Simulation summary

With r²SCAN shifted to the HSE06 gap, we obtain for PdIn6Ga2O8 [Fm-3m] a direct optical absorption coefficient α at λ = 589 nm of 3.3 per μm and a η_max of an ideal 0.5 μm thick solar cell (direct transitions only) of 22.7 %.
Calculations on LaCu4Ga [F-43m, #216] with r²SCAN shifted to the HSE06 gap yield a direct optical absorption coefficient α at λ = 589 nm of 100 per μm and a η_max of an ideal 0.5 μm thick solar cell (direct transitions only) of 4.3 %.
Calculations on PbPo [Fm-3m] with r²SCAN+rVV10 shifted to the HSE06 gap yield a direct optical absorption coefficient α at λ = 589 nm of 160 per μm and a η_max of an ideal 0.5 μm thick solar cell (direct transitions only) of 18.5 %.
Calculations on In3AlAs4 [P-43m, #215] with r²SCAN+rVV10 shifted to the HSE06 gap yield a direct optical absorption coefficient α at λ = 589 nm of 6.3 per μm and a η_max of an ideal 0.5 μm thick solar cell (direct transitions only) of 29.6 %.